crystal; space group; system; method; remark; energy of formation [eV]
Cd2SSe; Pmmn; neutral Se-on-S antisite, 32-atom cell, from the pure elements; LDA; doubtful: it includes the strain energy of another functional's geometry; 0.20
BaMnWO6; P312; neutral He in an interstitial position, 27-atom cell, from the pure elements; r2SCAN+rVV10; -; 0.33
ordered Ga0.25Al0.75Sb; Pmm2; neutral Ga on the Al site (site 1 of 2), 32-atom cell, from the pure elements; PBEsol+D3(BJ); doubtful: it includes the strain energy of another functional's geometry; -0.06
ordered GaP0.625Sb0.375; Pm; neutral Ga vacancy defect (site 5 of 8), 32-atom cell, from the pure elements; PBEsol; doubtful; 2.87